Simulation summary

DFT-HSE06 run on orthorhombic Rb₄I₇Cl (space group Amm2) finished: mean distance from I to its nearest neighbour = 3.053 Å
DFT-HSE06 run on tetragonal Au₂MnMg(110) slab (space group P4/mmm), 4.5 Å thick finished: work function = 3.9 eV
LAK run on trigonal InHgTlBr₆ (space group P312) finished: hole mass (harmonic mean over directions) = 0.845 m_e
DFT-HSE06 run on tetragonal In₂AgAu₉ (space group P4/mmm), neutral interstitial indium, supercell size: 24 atoms finished: density of states within about 0.4 eV of the Fermi level = 0.267 states/eV per atom